Simulation summary

We ran r2SCAN on La2Pd12Sb7 (P-3) and found that its Pd–Sb nearest-neighbor distance is 2.62 Å and its La–Sb nearest-neighbor distance is 3.37 Å.